1. Hf-Co-Be compound Hf6Co8Be15 (R3m): r2SCAN formation energy -0.3 eV per atom
2. hafnium zirconium nitride Hf2ZrN4 (Cmcm): r2SCAN shear modulus 139 GPa, Young's modulus 351 GPa
3. Mg11Ni4Cd9 (Cmmm): HSE06 calculated band gap 0.0 eV
4. Gd5Pt3 (P63/mcm): r2SCAN volume 25 Å³ per atom
5. titanium tantalum silicide Ti2TaSi2 (P4/mbm): r2SCAN bulk modulus 175 GPa
6. Fe-Co-Al compound FeCoAl (P3m1): r2SCAN net magnetic moment 1.1 μB per atom
7. Sr-Pd-Sn compound SrPdSn3 (I4mm): r2SCAN+rVV10 bulk modulus 67 GPa
8. lithium silver gallium fluoride LiAgGaF5 (C2/c): AFQMC on the volume (with the RPA's size correction) bulk modulus by AFQMC 41.7 GPa, volume by AFQMC 12.80 Å³ per atom, correction by AFQMC to the volume 1.6 %
9. Mo-Zn-Al compound MoZnAl2 (I4/mmm): HSE06 bulk modulus in HSE06 152 GPa, shear modulus in HSE06 115 GPa, Young's modulus in HSE06 276 GPa
10. zirconium selenide Zr2Se3 (C2/m): r2SCAN formation energy -1.6 eV per atom
11. pyrochlore Zr2Sm2O7: HSE06 (remark: 4f levels left out) calculated least direct gap 4.95 eV
12. cobalt silicide Co2Si (Pnma), (100)-oriented surface: r2SCAN surface energy 2.3 J/m²